Calculated properties

A neutral vacant S site (site 1 of 3) in CaPb4S5 (Immm, orthorhombic) (30-atom supercell, referenced to the pure elements) was studied in DFT-PBEsol, where its formation energy equals 2.70 eV.
A neutral Al-on-Ni antisite defect in ScHf2NiCu2Al3 (Amm2, orthorhombic) (36-atom supercell, referenced to the pure elements) was studied in DFT-PBEsol, where its formation energy equals 1.51 eV.
Within BEEF-vdW, a neutral vacant Co site in ZrRuCo2B (P4/mmm, tetragonal) (30-atom supercell, referenced to the pure elements) (remark: doubtful: it includes the strain energy of another functional's geometry) is found to have a formation energy of 0.91 eV.
Within MS-PBEl, a neutral Zr vacancy in Zr3PtCu2Al3 (P31m) (27-atom cell, from the pure elements) (remark: doubtful: it includes the strain energy of another functional's geometry) is found to have a formation energy of 3.92 eV.
A neutral vacant Si site (site 1 of 4) in CSi7 (P-4m2, tetragonal) (C-rich environment, 32 atoms per supercell) was studied in DFT-PBEsol, where its formation energy equals 2.59 eV.
Within DFT (r2SCAN), a neutral As vacancy (site 5 of 5) in In4GaAs5 (Cm) (30-atom cell, from the pure elements) is found to have a formation energy of 2.66 eV.
Within DFT-PBEsol, a neutral H interstitial in In2Al4P5Sb (Cm) (36-atom cell, from the pure elements) is found to have a formation energy of 1.54 eV.
A neutral vacant Pt site in Pt4InP (P4/mmm, tetragonal) (24-atom supercell, referenced to the pure elements) was studied in DFT-PBEsol, where its formation energy equals 1.21 eV.
A neutral vacant P site (site 3 of 5) in In4Ga2P5As (Cm, monoclinic) (36-atom supercell, referenced to the pure elements) was studied in DFT (LDA) (remark: doubtful: it includes the strain energy of another functional's geometry), where its formation energy equals 2.43 eV.
A neutral vacant Zr site in ZrGa2Al (I-4m2, tetragonal) (36-atom supercell, referenced to the pure elements) was studied in MACE-MPA-0 (machine-learned potential), where its formation energy equals 2.71 eV.
A neutral Sc vacancy in Sc2FeS4 (I41/amd) (28-atom cell, from the pure elements) was studied in PET-OMat-S (machine-learned potential), where its formation energy equals 5.76 eV.
Within hybrid DFT (HSE06), a neutral Yb-on-Cd antisite defect in YbCu4Cd (F-43m, cubic) (24-atom supercell, referenced to the pure elements) (remark: doubtful: it includes the strain energy of another functional's geometry) is found to have a formation energy of 0.81 eV.
A neutral vacant Ge site in BaAu2GeSn (P4/nmm, tetragonal) (30-atom supercell, referenced to the pure elements) was studied in DFT (r2SCAN), where its formation energy equals 1.22 eV.
Within DFT (r2SCAN), a neutral W interstitial in WSn3S5Se3 (Cm, monoclinic) (24-atom supercell, referenced to the pure elements) is found to have a formation energy of -0.28 eV.
A neutral vacant S site (site 2 of 6) in Cd4HgZnS6 (P3m1, trigonal) (36-atom supercell, referenced to the pure elements) was studied in DFT (LDA) (remark: doubtful: it includes the strain energy of another functional's geometry), where its formation energy equals 3.34 eV.
A neutral O interstitial in La4YLuO9 (Cm, monoclinic) (30-atom supercell, referenced to the pure elements) was studied in BLYP (remark: doubtful: it includes the strain energy of another functional's geometry), where its formation energy equals 1.45 eV.
Within DFT-PBEsol, a neutral Sc vacancy (site 3 of 5) in Sc12GaAl3 (P4/mmm) (32-atom cell, from the pure elements) is found to have a formation energy of 1.67 eV.
A neutral interstitial O atom in Y4Si3 (I-43d, cubic) (Si-rich environment, 28 atoms per supercell) was studied in SevenNet-0 (machine-learned potential), where its formation energy equals -3.82 eV.
A neutral Te interstitial in Cd5Zn3Se6Te2 (R3m) (48-atom cell, from the pure elements) was studied in optB88-vdW (remark: doubtful: it includes the strain energy of another functional's geometry), where its formation energy equals 1.69 eV.
Within DFT (LDA), a neutral Mo-on-W antisite defect (next to 3 Se and 3 Te) in W3MoSe4Te4 (P-6m2, hexagonal) (48-atom supercell, referenced to the pure elements) (remark: doubtful: it includes the strain energy of another functional's geometry) is found to have a formation energy of -0.50 eV.
A neutral Mg vacancy (5-fold site) in Mg3BN3 (P4/mmm) (56-atom cell, from the pure elements) was studied in DFT (LDA) (remark: doubtful: it includes the strain energy of another functional's geometry), where its formation energy equals 3.47 eV.
Within DFT-PBEsol, a neutral Hf vacancy in HfZrSbAs (P-6m2) (32-atom cell, from the pure elements) is found to have a formation energy of 2.47 eV.
A neutral Sr-on-Ca antisite in SrCa2Ir (Cmcm) (24-atom cell, from the pure elements) was studied in SOGGA11 (remark: doubtful: it includes the strain energy of another functional's geometry), where its formation energy equals 0.51 eV.
A neutral P-on-Ga antisite (site 5 of 5) in Ga5AlN2P4 (Cm) (36-atom cell, from the pure elements) was studied in DFT (r2SCAN), where its formation energy equals 2.42 eV.
Within DFT (LDA), a neutral In vacancy in AgHg2InSe4 (I-42m) (32-atom cell, from the pure elements) (remark: doubtful: it includes the strain energy of another functional's geometry) is found to have a formation energy of 3.58 eV.
Within DFT (r2SCAN), a neutral vacant Pd site (11-fold site) in Pd5SnGe (P4/mmm, tetragonal) (28-atom supercell, referenced to the pure elements) is found to have a formation energy of 1.42 eV.
Within PET-OMat-S (machine-learned potential), a neutral vacant Nb site in ScNbPd6 (P4/mmm, tetragonal) (32-atom supercell, referenced to the pure elements) is found to have a formation energy of 1.81 eV.
Within SevenNet-l3i5 (machine-learned potential), a neutral F interstitial in LiRuF6 (P312) (24-atom cell, from the pure elements) is found to have a formation energy of 0.26 eV.
Within r2SCAN+D3(BJ)-ATM+SOC, a neutral Mo-on-Hf antisite in ScHfMo4 (F-43m) (24-atom cell, from the pure elements) is found to have a formation energy of 1.14 eV.
Within PET-MAD-S 1.6 (machine-learned potential), a neutral interstitial N atom in SrMg6Al2 (P4/mmm, tetragonal) (72-atom supercell, referenced to the pure elements) is found to have a formation energy of -1.32 eV.
Within DFT (r2SCAN), a neutral vacant Zn site in ScPtZn (P31m, trigonal) (27-atom supercell, referenced to the pure elements) is found to have a formation energy of 1.50 eV.
Within r2SCAN+SOC, a neutral Si vacancy in La3RhIn3Si2 (P31m) (27-atom cell, from the pure elements) is found to have a formation energy of 1.48 eV.